tetragonal MgGa2S4 (magnesium gallium sulfide) in P-42m / SOGGA / elastic constant C33 60.74 GPa / elastic constant C44 25.15 GPa / Poisson's ratio (Hill average) 0.298 / longitudinal speed of sound in a polycrystal 4.899 km/s / transverse speed of sound in a polycrystal 2.630 km/s / elastic Debye temperature 315.4 K
tetragonal intermetallic LaAuIn5 in P4/mmm / GGA-PBEsol / elastic constant C33 99.37 GPa / elastic constant C44 21.32 GPa / Poisson's ratio (Hill average) 0.322 / longitudinal speed of sound in a polycrystal 3.384 km/s / transverse speed of sound in a polycrystal 1.733 km/s / elastic Debye temperature 198.2 K
LiGaS2 in I-42d / GGA-PBEsol / elastic constant C33 64.49 GPa / elastic constant C44 33.81 GPa / Poisson's ratio (Hill average) 0.301 / longitudinal speed of sound in a polycrystal 5.055 km/s / transverse speed of sound in a polycrystal 2.699 km/s / elastic Debye temperature 332.3 K
trigonal Nb4V2CN5 in P3m1 / GGA-PBEsol / elastic constant C33 671.6 GPa / elastic constant C44 166.1 GPa / Poisson's ratio (Hill average) 0.259 / longitudinal speed of sound in a polycrystal 8.659 km/s / transverse speed of sound in a polycrystal 4.941 km/s / elastic Debye temperature 762.3 K
tetragonal Cs5CuO2Te in P4/mmm / GGA-PBEsol / elastic constant C33 38.10 GPa / elastic constant C44 4.77 GPa / Poisson's ratio (Hill average) 0.339 / longitudinal speed of sound in a polycrystal 2.580 km/s / transverse speed of sound in a polycrystal 1.275 km/s / elastic Debye temperature 128.8 K
BaAg2S2 in P-3m1 / r²SCAN / elastic constant C33 95.60 GPa / elastic constant C44 12.76 GPa / Poisson's ratio (Hill average) 0.343 / longitudinal speed of sound in a polycrystal 3.772 km/s / transverse speed of sound in a polycrystal 1.844 km/s / elastic Debye temperature 213.6 K
hexagonal intermetallic ZrPtZn in P-62m / GGA-PBEsol / elastic constant C33 176.0 GPa / elastic constant C44 73.20 GPa / Poisson's ratio (Hill average) 0.348 / longitudinal speed of sound in a polycrystal 4.549 km/s / transverse speed of sound in a polycrystal 2.194 km/s / elastic Debye temperature 285.8 K
TaCo2B2 in I4/mmm / HSE03 / elastic constant C33 584.3 GPa / elastic constant C44 233.4 GPa / Poisson's ratio (Hill average) 0.228 / longitudinal speed of sound in a polycrystal 7.322 km/s / transverse speed of sound in a polycrystal 4.348 km/s / elastic Debye temperature 679.2 K
trigonal Zr2SSeTe2 in P3m1 / rVV10 / elastic constant C33 41.85 GPa / elastic constant C44 11.06 GPa / Poisson's ratio (Hill average) 0.251
hexagonal CsCaScF6 (cesium calcium scandium fluoride) in P-6 / HSE / elastic constant C33 171.5 GPa / elastic constant C44 38.00 GPa / Poisson's ratio (Hill average) 0.346 / longitudinal speed of sound in a polycrystal 4.862 km/s / transverse speed of sound in a polycrystal 2.357 km/s / elastic Debye temperature 326.9 K
tetragonal intermetallic TiW2Pt2Al3 in P4mm / GGA-PBEsol / elastic constant C33 344.3 GPa / elastic constant C44 81.12 GPa / Poisson's ratio (Hill average) 0.352
HfPtS3Te in P3m1 / rVV10 / elastic constant C33 41.63 GPa / elastic constant C44 10.30 GPa / Poisson's ratio (Hill average) 0.271
FrCdCl3 in P63/mmc / GGA-PBEsol / elastic constant C33 37.79 GPa / elastic constant C44 0.81 GPa / Poisson's ratio (Hill average) 0.368
rhombohedral BiAlO3 (bismuth aluminum oxide) in R-3 / GGA-PBEsol / elastic constant C33 16.86 GPa / elastic constant C44 17.22 GPa / Poisson's ratio (Hill average) 0.212 / longitudinal speed of sound in a polycrystal 3.553 km/s / transverse speed of sound in a polycrystal 2.148 km/s / elastic Debye temperature 292.4 K
tetragonal intermetallic ZrTaIr6 in P4/mmm / GGA-PBEsol / elastic constant C33 514.1 GPa / elastic constant C44 251.8 GPa / Poisson's ratio (Hill average) 0.246 / longitudinal speed of sound in a polycrystal 5.453 km/s / transverse speed of sound in a polycrystal 3.165 km/s / elastic Debye temperature 424.8 K
rhombohedral RbAuF6 (rubidium gold fluoride) in R-3m / CAM-B3LYP / elastic constant C33 30.74 GPa / elastic constant C44 4.27 GPa / Poisson's ratio (Hill average) 0.312 / longitudinal speed of sound in a polycrystal 2.282 km/s / transverse speed of sound in a polycrystal 1.194 km/s / elastic Debye temperature 154.9 K